{"formula": "In₄SiO₄", "sg": "I4₁/a, #88", "xc": "r2SCAN meta-GGA", "computed minimum vertical gap between the valence and conduction bands [eV]": 0.77}
{"formula": "L12 La3In", "sg": "Pm-3m", "xc": "r2SCAN meta-GGA", "mass per unit volume [g cm⁻³]": 6.73, "formation energy with respect to competing phases [meV/atom]": 6, "E_coh [eV per atom]": 3.93, "density of states at the Fermi level [per eV per atom]": 1.18}
{"formula": "LaAlGeH", "sg": "P4/nmm, #129", "xc": "GGA-PBEsol", "electron-phonon resistivity at 300 K [uOhm cm]": 36.1}
{"formula": "1T-Lu₂CCl₂", "xc": "G₀W₀@r2SCAN", "lowest direct Eg^QP (G0W0 from r2SCAN) [eV]": 2.01, "difference between the direct and fundamental band gaps (G0W0 from r2SCAN) [eV]": 0.11}